## tetragonal Y$_3$Co$_2$Ag [P4/mmm]
DFT (r2SCAN) results
NN Y–Co separation: 2.91 Å
NN Y–Ag separation: 3.15 Å

## monoclinic Na$_3$Sc$_2$TiTe$_6$ [C2/m]
r2SCAN+rVV10 results
NN Ti–Te separation: 2.86 Å
NN Sc–Te separation: 2.93 Å
NN Na–Te separation: 3.16 Å

## hexagonal TiTa$_4$Se$_8$ [P6$_3$/mmc]
DFT (r2SCAN) results
NN Ta–Se separation: 2.57 Å
NN Ti–Se separation: 2.59 Å

## tetragonal Fr$_2$PbCl$_4$ [I4/mmm]
r2SCAN+rVV10 results
NN Pb–Cl separation: 2.80 Å
NN Fr–Cl separation: 3.45 Å